Computed values

| formula | space group | system | theory | theoretical band gap [eV] | expt. |
|---|---|---|---|---|---|
| SrNbNO2 | I4cm | +1% uniaxial strain along [110], other dimensions held | r2SCAN0 | 3.76 | unstrained SrNbNO2 (phase not stated): band gap 1.8 eV |
| zinc-blende CdTe | F-43m | +2% biaxial strain in the (110) plane | DFT (r2SCAN) | 0.97 | unstrained CdTe (cubic, F-43m): band gap 1.44 eV (direct) |